{"formula": "Mg5ZnAs4", "sg": "#156", "xc": "DFT-r2SCAN", "r2SCAN high-frequency relative permittivity": 9.85}